## ScZr3Ru4 in Pmmm
r2SCAN results
σ_abs/V for a small spherical nanoparticle in water at λ = 400–700 nm: 10 μm²/μm³
σ_abs/V for a small spherical nanoparticle in water at λ = 700–1350 nm: 4.7 μm²/μm³